* Bi₂TeI₂, ultrathin sheet: PW91 vacuum work function 4.67 eV
* C, ultrathin sheet, +3% in-plane biaxial strain: PBE (remark: doubtful) vacuum work function 4.70 eV